MACE-MPA-0 (machine-learned potential) gives Ti2RuFe [#123] a formation energy of -0.58 eV per atom.

PBEsol gives Nb2C [#164] (+2.4% biaxial strain in the (0001) plane) a lowest optical phonon at the zone centre (negative if imaginary) of 147.7 cm⁻¹.

PBE predicts that TiVO4 [#113] has a net magnetic moment of 0.17 μB per atom.

PBEsol predicts that Y8O8STe3 [#123] has a volume of 18.1 Å³ per atom.

r²SCAN+rVV10 gives MgZnSi2As4 [#82] a calculated band gap of 1.44 eV.

PBE predicts that ScAlGa6O12 [P1] (+0.75% biaxial strain in the (001) plane) has a lattice constant a of 6.256 Å, a lattice constant b of 6.435 Å, a lattice constant c of 6.681 Å, a density of 5.059 g/cm³, a mean distance to the nearest neighbour of 1.885 Å and a shortest distance from Ga to its first shell of neighbours of 1.860 Å.

WC predicts that NaReO4 [#88] has a mean electron effective mass of 2.98 electron masses.

vdW-DF gives Ga3AlN4 [#215] (+1.6% biaxial strain in the (001) plane) a lowest optical phonon at the zone centre (negative if imaginary) of 174.4 cm⁻¹.

MACE-MPA-0 (machine-learned potential) gives Ta2W2C3N [#42] a shear modulus (Hill average) of 164.7 GPa, a Young's modulus (Hill average) of 433.7 GPa, a Poisson's ratio (Hill average) of 0.317, a longitudinal speed of sound in a polycrystal of 6.388 km/s, a transverse speed of sound in a polycrystal of 3.306 km/s and an elastic Debye temperature of 499.4 K.

r2SCAN predicts that Li2CoNiO4 [#74] (started as Imma (form 1)) has a density of states within about 0.4 eV of the Fermi level of 0.233 states/eV per atom, a spin polarisation near the Fermi level of 82.32 % and a largest spin moment on one atom of 0.968 μB.

r2SCAN predicts that CsKPtCl3Br3 [#160] (on the lattice of CsRbPtCl3Br3) has a shear modulus (Hill average) of 6.55 GPa, a Young's modulus (Hill average) of 16.27 GPa, an elastic constant C11 of 19.51 GPa, an elastic constant C12 of 6.30 GPa and an elastic constant C13 of 5.10 GPa.

rigid-ion Morse (force field) predicts that rock-salt MgO (-1.2% biaxial strain in the (111) plane) has an energy relative to the unstrained cell of 3.040 meV/atom and a mean in-plane stress, positive in tension of -4.344 GPa.

PBEsol gives a nanosheet of HfTiS2Se2 (+1.5% uniaxial strain along a shortest lattice vector, other dimensions held) a calculated band gap of 0.00 eV.

r²SCAN+rVV10 predicts that SnMgO2 [#99] has a volume of 17.3 Å³ per atom.

r2SCAN gives CsZnCrF6 [#74] a net magnetic moment of 0.33 μB per atom.

PBEsol predicts that Al2InGaO6 [P-6m2] has a calculated smallest direct gap of 1.810 eV.